Calculated properties

PBE0-D3(BJ)/SMD//B3LYP-D4 with no outer waters and a literature proton hydration energy gives the aqueous equilibrium [Co(C2H8N2)(H2O)4]³⁺ ⇌ [Co(C2H8N2)(OH)(H2O)3]²⁺ + H⁺ (ligand, in any protonation state: ethylenediamine) (remark: the same calculation in ωB97M-V/SMD missed its lab check; the method's mean absolute error on like measurements is 4.1 log units) an acid dissociation constant (pKa) at 25 °C of -1.4.
r²SCAN-D4/SMD//B3LYP-D4 with 12 explicit outer waters predicts that the reaction [Cd(H3SiO4)(H2O)5]⁺(aq) ⇌ [Cd(H3SiO4)(OH)(H2O)4](aq) + H⁺(aq) (ligand, in any protonation state: silicate) (remark: the same calculation in ωB97M-V/SMD missed its lab check; the method's mean absolute error on like measurements is 2.6 log units) has an acid dissociation constant (pKa) at 25 °C of 6.9.
r²SCAN-D4/SMD//B3LYP-D4 with 12 explicit outer waters predicts that [Cr(NO3)(H2O)5]²⁺(aq) ⇌ [Cr(NO3)(OH)(H2O)4]⁺(aq) + H⁺(aq) (ligand, in any protonation state: nitrate) (remark: the same calculation in ωB97M-V/SMD missed its lab check; the method's mean absolute error on like measurements is 2.6 log units) has an acid dissociation constant (pKa) at 25 °C of -1.1.
ωB97M-V/SMD//B3LYP-D4 with 12 explicit outer waters gives [Au(C5H7O2)(H2O)] = [Au(C5H7O2)(OH)]⁻ + H⁺ in aqueous solution (ligand, in any protonation state: acetylacetonate) (remark: this method missed its lab check; the method's mean absolute error on like measurements is 1.6 log units) an acid dissociation constant (pKa) at 25 °C of 8.0 and a standard Gibbs free energy change for the reaction at 25 °C of 45.6 kJ/mol.
r²SCAN-D4/SMD//B3LYP-D4 with no outer waters and a literature proton hydration energy gives the aqueous equilibrium [TaF2(OH)3(H2O)] ⇌ [TaOF2(OH)2(H2O)]⁻ + H⁺ (remark: the same calculation in ωB97M-V/SMD missed its lab check; the method's mean absolute error on like measurements is 4.0 log units) an acid dissociation constant (pKa) at 25 °C of 3.6.
ωB97M-V/SMD//B3LYP-D4 with 12 explicit outer waters gives the aqueous equilibrium [Ce(C2H6O7P2)(H2O)6]⁺ ⇌ [Ce(C2H5O7P2)(H2O)6] + H⁺ (ligand, in any protonation state: 1-hydroxyethane-1,1-diphosphonate) (remark: this method missed its lab check; the method's mean absolute error on like measurements is 1.6 log units) an acid dissociation constant (pKa) at 25 °C of 7.3 and a standard Gibbs free energy change for the reaction at 25 °C of 41.9 kJ/mol.
r²SCAN-D4/SMD//B3LYP-D4 with no outer waters and a literature proton hydration energy predicts that the aqueous equilibrium [Sr(C2HO4)(H2O)6]⁺ ⇌ [Sr(C2O4)(H2O)6] + H⁺ (ligand, in any protonation state: oxalate) (remark: the same calculation in ωB97M-V/SMD missed its lab check; the method's mean absolute error on like measurements is 4.0 log units) has an acid dissociation constant (pKa) at 25 °C of 5.2.
DLPNO-CCSD(T)/CBS//B3LYP-D4 plus ωB97M-V/SMD solvation with no outer waters and a literature proton hydration energy predicts that the reaction [Hg(C2H3O2)(H2O)3]⁺(aq) ⇌ [Hg(C2H3O2)(OH)(H2O)2](aq) + H⁺(aq) (ligand, in any protonation state: acetate) (remark: the same calculation in ωB97M-V/SMD missed its lab check; the method's mean absolute error on like measurements is 4.4 log units) has an acid dissociation constant (pKa) at 25 °C of -2.0.
LC-ωPBE-D3(BJ)/SMD//B3LYP-D4 with no outer waters and a literature proton hydration energy gives the aqueous equilibrium [Ce(NO3)(H2O)8]³⁺ ⇌ [Ce(NO3)(OH)(H2O)6]²⁺ + H2O + H⁺ (ligand, in any protonation state: nitrate) (remark: the same calculation in ωB97M-V/SMD missed its lab check; the method's mean absolute error on like measurements is 4.1 log units) an acid dissociation constant (pKa) at 25 °C of -13.2.
PBE0-D3(BJ)/SMD//B3LYP-D4 with no outer waters and a literature proton hydration energy gives the aqueous-phase deprotonation step [Mg(C4H4O6)(H2O)5] → [Mg(C4H3O6)(H2O)4]⁻ + H2O + H⁺ (ligand, in any protonation state: L-tartrate) (remark: the same calculation in ωB97M-V/SMD missed its lab check; the method's mean absolute error on like measurements is 4.1 log units) an acid dissociation constant (pKa) at 25 °C of 16.6.
DLPNO-CCSD(T)/CBS//B3LYP-D4 plus ωB97M-V/SMD solvation with no outer waters and a literature proton hydration energy gives the loss of H⁺ and H2O from [Sn(NH2OH)(H2O)4]²⁺ to give [Sn(NH2OH)(OH)(H2O)2]⁺ in aqueous solution (ligand, in any protonation state: hydroxylamine) (remark: the same calculation in ωB97M-V/SMD missed its lab check; the method's mean absolute error on like measurements is 4.4 log units) an acid dissociation constant (pKa) at 25 °C of -1.4.
r²SCAN-D4/SMD//B3LYP-D4 with no outer waters and a literature proton hydration energy predicts that the aqueous equilibrium [Sr(NO3)(H2O)8]⁺ ⇌ [Sr(NO3)(OH)(H2O)6] + H2O + H⁺ (ligand, in any protonation state: nitrate) (remark: the same calculation in ωB97M-V/SMD missed its lab check; the method's mean absolute error on like measurements is 4.0 log units) has an acid dissociation constant (pKa) at 25 °C of 17.4.
PBE0-D3(BJ)/SMD//B3LYP-D4 with no outer waters and a literature proton hydration energy gives the solution-phase equilibrium [Zn(CH2N5)(H2O)5]⁺ ⇄ [Zn(CH2N5)(OH)(H2O)3] + H⁺ + H2O (solvent: water) (ligand, in any protonation state: 5-aminotetrazolate) (remark: the same calculation in ωB97M-V/SMD missed its lab check; the method's mean absolute error on like measurements is 4.1 log units) an acid dissociation constant (pKa) at 25 °C of 9.1.
LC-ωPBE-D3(BJ)/SMD//B3LYP-D4 with no outer waters and a literature proton hydration energy predicts that the aqueous equilibrium [Ag(SO4)(H2O)3]⁻ ⇌ [Ag(SO4)(OH)]²⁻ + 2 H2O + H⁺ (ligand, in any protonation state: sulfate) (remark: the same calculation in ωB97M-V/SMD missed its lab check; the method's mean absolute error on like measurements is 4.1 log units; a structure keeps a stray imaginary mode) has an acid dissociation constant (pKa) at 25 °C of 12.3.
PBE0-D3(BJ)/SMD//B3LYP-D4 with 12 explicit outer waters predicts that the aqueous equilibrium [Pt(C2H4NO2)(H2O)2]⁺ ⇌ [Pt(C2H4NO2)(OH)(H2O)] + H⁺ (ligand, in any protonation state: glycinate) (remark: the same calculation in ωB97M-V/SMD missed its lab check; the method's mean absolute error on like measurements is 2.2 log units) has an acid dissociation constant (pKa) at 25 °C of 4.3.
ωB97M-V/SMD//B3LYP-D4 with 12 explicit outer waters predicts that the reaction [ScF2(H2O)4]⁺(aq) ⇌ [ScF2(OH)(H2O)3](aq) + H⁺(aq) (remark: this method missed its lab check; the method's mean absolute error on like measurements is 1.6 log units) has an acid dissociation constant (pKa) at 25 °C of 11.0 and a standard Gibbs free energy change for the reaction at 25 °C of 62.8 kJ/mol.